First-principles data

- bilayer of BiTeBr (Te-Bi-Br from the bottom) on BiTeBr (Br-Bi-Te from the bottom) in AcB AcB stacking, stacking listed bottom to top, anions in uppercase: rev-vdW-DF2 (remark: not checked against measurements) interlayer C-mode frequency (rigid-layer approximation) 16.0 cm-1, layer-breathing mode (LBM) frequency for rigid layers 22.1 cm-1
- two GaSe-type InTe layers stacked antiparallel in the AbbA CbbC sequence, stacking listed bottom to top, anions in uppercase: rev-vdW-DF2 (remark: not checked against measurements) interlayer C-mode frequency (rigid-layer approximation) 13.9 cm-1, layer-breathing mode (LBM) frequency for rigid layers 19.2 cm-1
- CdI2-type ZnCl2 layer stacked antiparallel on PtS2 in the AbC BaC configuration, stacking written from the bottom layer up, anion sites capitalized, lattice mismatch fully accommodated by strain: r2SCAN+rVV10 (remark: not checked against measurements; rough, as the fitted sliding curve is poor) interlayer C-mode frequency (rigid-layer approximation) 16.6 cm-1
- bilayer of GaSe-type GaInTe2 (Te-Ga-In-Te from the bottom) on GaSe-type GaInTe2 (Te-In-Ga-Te from the bottom) in AbbA BaaB stacking, stacking listed bottom to top, anions in uppercase: optB86b-vdW (remark: not checked against measurements) interlayer C-mode frequency (rigid-layer approximation) 11.7 cm-1, layer-breathing mode (LBM) frequency for rigid layers 21.3 cm-1
- a bilayer of GaSe-type In2SeTe (Se-In-In-Te from the bottom) on GaSe-type In2SeTe (Te-In-In-Se from the bottom) in AbbA BaaB stacking, sites lettered from the bottom, anions in capitals: rev-vdW-DF2 (remark: not checked against measurements) interlayer C-mode frequency (rigid-layer approximation) 11.6 cm-1, layer-breathing mode (LBM) frequency for rigid layers 22.3 cm-1